DFT results

compound	symmetry	method	effective density of valence states at 300 K [per cm³]	distance to the next valence band of its spin [eV]	distance to the valence top of the other spin [eV]
triclinic Li₂La₃CmSb₂O₁₂	P1	r2SCAN meta-GGA	7.8e+20	0.02	0.52
trigonal K₃MgPu₂O₉ (potassium magnesium plutonium oxide)	P3̄m1	r2SCAN meta-GGA	1.4e+20	0.82	0.96
V3O5F	P-1	r2SCAN+U	1.5e+20	0.22	1.92
Rb2MnF6	P63mc	r2SCAN+U	4.8e+21	0.00	0.22
tetragonal CeNdO₂Cl₂	P4mm	r2SCAN+U	9.1e+20	2.81	2.81
Ca4ZnCoSi4O14	P-4	r2SCAN+U	6.2e+20	0.19	0.82
cubic AgFeCr₄Se₈ (silver iron chromium selenide)	F4̄3m	r2SCAN meta-GGA	2.6e+19	0.00	0.45
triclinic Bi₄MnFe₃O₁₂ (bismuth manganese iron oxide)	P1	r2SCAN+U	3.1e+20	0.38	0.44
monoclinic LiCrV₂O₇ (lithium chromium vanadium oxide)	C2	r2SCAN+U	9e+19	0.11	1.22
triclinic CuC₄N₁₀H₁₀Cl₂	P1̄	r2SCAN+rVV10	2.2e+20	0.16	0.06
monoclinic KGdW₂O₈ (potassium gadolinium tungsten oxide)	C2/c	r2SCAN meta-GGA	3.6e+20	0.03	0.01
C24H24CuN6O8S2	P-1	r2SCAN+rVV10	3.3e+19	0.30	0.14